First-principles data

PBEsol gives the Ti impurity in a Σ3(110) twist boundary of BCC Mo (1.19 at/nm² of solute) (remark: the same calculation in r2SCAN missed its lab check; the solute's site lies off the boundary plane) a min. E_seg, E(most stable segregation site) − E(most stable site in bulk Mo) of 0.12 eV.